DFT results

hexagonal Eu$_{2}$AgAuAs$_{2}$ (P$\bar{6}$m2, hexagonal) (uniaxial strain ε = +1% along [1$\bar{1}$00]) was studied in MACE-MPA-0 (machine-learned potential), where its volume per atom equals 24.3 Å3/atom.
Within r²SCAN, rhombohedral BaGa$_{2}$GeO$_{6}$ (R$\bar{3}$, rhombohedral) (R$\bar{3}$ ordering, 33% unlike pairs) is found to have an energy measured from that of the R$\bar{3}$ ordering with an unlike-pair fraction of 67% of 84.51 meV/atom.
trigonal ZrTaCSn (P3m1, trigonal) (P3m1 ordering, 17% unlike pairs) was studied in BLYP, where its density of states within about 0.4 eV of the Fermi energy equals 0.468 states/eV per atom.
monoclinic SrO$_{4}$ (strontium superoxide) (P2/m, monoclinic) was studied in RPA@r²SCAN (remark: doubtful: a missing or small moment may come from starting with too little spin, or none), where its ΔE$_{f}$ equals -1.05 eV per atom.